Simulation summary

Within HSE06, barium iodide (BaI2) (P-62m) is found to have a calculated electronic band gap of 3.88 eV.